DFT results

crystal; system; functional; force pulling the SiH back (at 66.26 fs) [eV/Å]; force pulling the SiH back (at 81.82 fs) [eV/Å]; force pulling the SiH back (at 100.91 fs) [eV/Å]
(110)-oriented Si slab with each top Si atom singly terminated by H; recoil ejection of SiH from the surface, kick 25° from the outward normal at a random open azimuth to the group SiH as a whole, which has 3 Si-Si bonds to the surface and whose Si lies 1.22 Å below the highest atom, 1.25 nm² cell at 0 K, one trajectory after a recoil of 11.61 eV; r2SCAN molecular dynamics; 0.81; 0.88; 0.51